First-principles data

Formula & Symmetry & System & Method & Result \\
\hline
Pt3B2 & R-3c & C substituting for B, 1 in 16 & r2SCAN & substitution energy 3.09 eV \\
Pt$_3$TaMg$_2$ & P4/mmm & Zn at the Mg position (ZnMg), 1 of 8 replaced & SCAN+rVV10 & density of states within about 0.4 eV of the Fermi level 0.398 states/eV per atom \\
HfTi5N4O6 & Cm & P substituting for N (site 1 of 4), 1 in 12 & PBEsol & substitution energy 2.91 eV \\
BiLaO$_4$ & - & (001) thin film, around 10 Å in thickness, indices relative to the ordered structure's axes & HISS & ionization potential 7.32 eV \\